First-principles data

Formula  Symmetry  Case  Method  Result
zinc-blende BP  F-43m  Be on B's site  the study of a defect (r²SCAN, against HSE06's band edges)  ΔHf of the defect at EF = E_VBM + Eg/2 in its most favorable growth limit 0.82 eV
Sn12PbBa3O16  P-6, no. 174  -  r²SCANh  formation energy from the elements -1.70 eV/atom
bismuth platinate  Fd-3m, no. 227  -  DD-r²SCANH with spin-orbit coupling  computed VBM–CBM gap 1.72 eV
SnV7  I4/mmm, no. 139  -  DFT-r2SCAN  calculated density 6.82 g/cm3; E_hull (compound itself excluded from the hull) 10 meV per atom; cohesive energy 4.56 eV/atom; DOS at the Fermi level 0.94 per eV per atom